crystal; space group; method; remark; volume [Å³/atom]
AgPO2; Pm; MACE-MPA-0+D3(BJ) (machine-learned potential); doubtful: it relaxed to a cell whose proportions differ from the given one's by over 8%; 15.3
YCu3P2; P-3m1; PET-MAD-S 1.6 (machine-learned potential); -; 14.8
Fe2In; P-3m1; DFT (LDA); -; 13.5
NbRu2Ti; P4/mmm; revTPSS; -; 15.0